Computed values

## α-cristobalite SiO2(101) with 2.4 OSiMe3 and 2.4 OH per nm², band of the rock of CH3 bonded to Si (mixed with the motion of the slab's own bonds; the highest in wavenumber of 3 such; 4 modes per cell) at the reacting site before the step O-H* + HfCl4 → O-HfCl3* + HCl, 1.6 nm² cell
rev-vdW-DF2 results
remark: not checked against measurements; one of several forms of this termination; less sure, as it couples to atoms that were held
IIR per cell (E ⊥ surface): 38 km/mol